{"formula": "Mn2RuSn", "sg": "I-4m2", "case": "(001) face, half a plane of MnSn termination above MnRu", "xc": "r2SCAN", "local moment on the manganese atoms nearest the surface [μB]": 3.94}
{"formula": "BN", "sg": "F-43m", "case": "boron vacancy (V_{B})", "xc": "r2SCAN", "(+/0) donor level above the valence band [eV]": -0.21, "(0/-) acceptor level above the valence band [eV]": 1.66, "(-/2-) double acceptor level above the valence band [eV]": 2.35}